DFT results

| compound | system | theory | remark | Bader effective charge of the Zr being attacked [e] | Bader charge on the leaving O atom [e] | partial charge (Bader) on the molecule's N [e] | Bader charge on the transferred H atom [e] |
|---|---|---|---|---|---|---|---|
| a-Zr2Al2O7 | reaction Zr-O + NH3 → Zr-NH2 + H-O of one molecule with one Zr-O bond, site: 2.17 Å Zr–O bond (typical), attacked Zr CN 7 (O), leaving O with 1 Al and 2 Zr neighbours at 97° and 107° to the bond, molecule present, not yet reacted | r2SCAN+rVV10 | a learned potential made the glass; other bonds change too | 2.66 | -1.41 | -1.28 | 0.43 |